{"formula": "tetragonal ordered Sc0.6Al0.4N", "sg": "I4/mmm", "xc": "PET-OMAD-S (machine-learned potential)", "shear modulus (Hill average) [GPa]": 168.2, "Young's modulus (Hill average) [GPa]": 398.5, "elastic constant C11 [GPa]": 450.3, "elastic constant C12 [GPa]": 58.11, "elastic constant C13 [GPa]": 121.3, "elastic constant C33 [GPa]": 394.2}
{"formula": "triclinic ordered Li2SnSe1.5S0.5Te", "sg": "P1", "xc": "MACE-MPA-0+D3(BJ) (machine-learned potential)", "shear modulus (Hill average) [GPa]": 9.83, "Young's modulus (Hill average) [GPa]": 26.35, "Poisson's ratio (Hill average)": 0.340, "longitudinal speed of sound in a polycrystal [km/s]": 3.098, "transverse speed of sound in a polycrystal [km/s]": 1.525, "elastic Debye temperature [K]": 172.4}
{"formula": "trigonal HgZn2S2Te", "sg": "P3m1", "xc": "DFT (PBEsol)", "shear modulus (Hill average) [GPa]": 21.92, "Young's modulus (Hill average) [GPa]": 58.60, "elastic constant C11 [GPa]": 92.35, "elastic constant C12 [GPa]": 44.28, "elastic constant C13 [GPa]": 39.56, "elastic constant C33 [GPa]": 107.4}
{"formula": "YScGe2", "sg": "Amm2", "xc": "MACE-MPA-0 (machine-learned potential)", "shear modulus (Hill average) [GPa]": 56.46, "Young's modulus (Hill average) [GPa]": 137.3, "Poisson's ratio (Hill average)": 0.216, "longitudinal speed of sound in a polycrystal [km/s]": 5.350, "transverse speed of sound in a polycrystal [km/s]": 3.220, "elastic Debye temperature [K]": 382.6}
{"formula": "orthorhombic ordered In0.8Al0.2As0.4Sb0.6", "sg": "Imm2", "xc": "PET-OMAD-S (machine-learned potential)", "shear modulus (Hill average) [GPa]": 21.48, "Young's modulus (Hill average) [GPa]": 55.97, "Poisson's ratio (Hill average)": 0.303, "Vickers hardness (empirical estimate) [GPa]": 3.243, "longitudinal speed of sound in a polycrystal [km/s]": 3.749, "transverse speed of sound in a polycrystal [km/s]": 1.993}
{"formula": "Nb4AlSiN2", "sg": "P-6m2", "xc": "PET-MAD-S 1.6 (machine-learned potential)", "shear modulus (Hill average) [GPa]": 103.4, "Young's modulus (Hill average) [GPa]": 264.1, "elastic constant C11 [GPa]": 302.1, "elastic constant C12 [GPa]": 124.1, "elastic constant C13 [GPa]": 156.7, "elastic constant C33 [GPa]": 307.2}
{"formula": "tetragonal BaCu2AlS4", "sg": "I-42m", "xc": "PET-OMAD-S (machine-learned potential)", "shear modulus (Hill average) [GPa]": 24.62, "Young's modulus (Hill average) [GPa]": 65.68, "Poisson's ratio (Hill average)": 0.334, "longitudinal speed of sound in a polycrystal [km/s]": 4.799, "transverse speed of sound in a polycrystal [km/s]": 2.399, "elastic Debye temperature [K]": 293.4}
{"formula": "Rb3LuBr6", "sg": "R-3", "xc": "DFT (PBEsol)", "shear modulus (Hill average) [GPa]": 4.10, "Young's modulus (Hill average) [GPa]": 11.06, "elastic constant C11 [GPa]": 22.58, "elastic constant C12 [GPa]": 12.46, "elastic constant C13 [GPa]": 7.94}
{"formula": "tetragonal Rb2AsOF5", "sg": "I4mm", "xc": "DFT (PBEsol)", "shear modulus (Hill average) [GPa]": 7.77, "Young's modulus (Hill average) [GPa]": 20.34, "elastic constant C11 [GPa]": 29.14, "elastic constant C12 [GPa]": 12.31, "elastic constant C13 [GPa]": 12.71}
{"formula": "orthorhombic AgTaWMo", "sg": "Cmm2", "xc": "PET-OMat-S (machine-learned potential)", "shear modulus (Hill average) [GPa]": 43.05, "Young's modulus (Hill average) [GPa]": 120.0, "Poisson's ratio (Hill average)": 0.394, "longitudinal speed of sound in a polycrystal [km/s]": 4.195, "transverse speed of sound in a polycrystal [km/s]": 1.753, "elastic Debye temperature [K]": 230.3}
{"formula": "GaAl6As7", "sg": "I-4m2", "xc": "PET-OMat-S (machine-learned potential)", "shear modulus (Hill average) [GPa]": 39.92, "Young's modulus (Hill average) [GPa]": 99.61, "elastic constant C11 [GPa]": 126.4, "elastic constant C12 [GPa]": 23.79, "elastic constant C13 [GPa]": 47.31, "elastic constant C33 [GPa]": 102.3}
{"formula": "tetragonal PtCuAl2", "sg": "I4/mmm", "xc": "PET-OMat-S (machine-learned potential)", "remark": "doubtful: it relaxed to a cell whose proportions differ from the given one's by over 8%", "shear modulus (Hill average) [GPa]": 39.28, "Young's modulus (Hill average) [GPa]": 108.8, "elastic constant C11 [GPa]": 237.2, "elastic constant C12 [GPa]": 89.90, "elastic constant C13 [GPa]": 149.5, "elastic constant C33 [GPa]": 163.6}